Simulation summary

| crystal | space group | theory | screening parameter [Å⁻¹] |
|---|---|---|---|
| rhombohedral LiGeBr3 | R-3 | a fit to the RPA's screening (on r²SCAN's bands) | 1.16 |
| cubic cesium tin bromide | Pm-3m | a fit to the RPA's screening (on r²SCAN's bands) | 1.03 |